{"compound": "Ru(0001) surface with a (2×2) quarter-monolayer oxygen overlayer at hcp sites and 7.9 subsequently adsorbed fluorine atoms per nm²", "system": "removal of one surface atom as RuO2F2(g), simulation cell with a 1.01 nm² cross-section parallel to the surface", "method": "RPBE//r2SCAN+rVV10", "remark": "not checked against measurements; an upper bound", "removal energy (at the easiest site found, with any ligands taken from the surface) [eV]": 4.79}
{"compound": "single-layer MoS2 after substitution of 2 O for each of 0.7 S atoms per nm²", "system": "removal of one surface atom as SO(g), simulation cell with a 1.40 nm² cross-section parallel to the surface", "method": "r2SCAN+rVV10", "remark": "not checked against measurements; an upper bound", "removal energy (at the easiest site found, with any ligands taken from the surface) [eV]": 3.76}
{"compound": "H-passivated Si(111) slab, one H per top Si atom, with 5.2 HF per square nanometre adsorbed on it", "system": "removal of one surface atom as SiF4(g), simulation cell with a 1.15 nm² cross-section parallel to the surface", "method": "HSE06//r2SCAN+rVV10", "remark": "not checked against measurements; a rebuilt layer, which a real surface needn't reach; an upper bound", "removal energy (at the easiest site found, with any ligands taken from the surface) [eV]": -0.21}
{"compound": "HCl/MgO(100) (8.5 molecules nm⁻² adsorbed on the clean surface)", "system": "removal of one surface atom as H2O(g), simulation cell with a 1.41 nm² cross-section parallel to the surface", "method": "r2SCAN+rVV10", "remark": "not checked against measurements; a rebuilt layer, which a real surface needn't reach; an upper bound", "removal energy (at the easiest site found, with any ligands taken from the surface) [eV]": 2.27}